Q: What does DFT (PBEsol) give for Ta at the Mg position in AlB2-type magnesium diboride (1 in 18)?
A: The substitution energy is -1.99 eV.

Q: What does DFT (PBEsol) give for Mg at the In position (site 3 of 4) in Al3As2In4Sb5 [#8] (1 in 12)?
A: The substitution energy is 0.03 eV.

Q: What does MACE-MPA-0 (machine-learned potential) give for Bi at the Ta position in orthorhombic lanthanum orthotantalate (1 in 4)?
A: The substitution energy is 7.84 eV.

Q: What does DFT (r2SCAN) give for Hg substituting for In in Ba2RuInO6 [Fm-3m] (1 in 4) (remark: not the ground state)?
A: The substitution energy is 4.84 eV.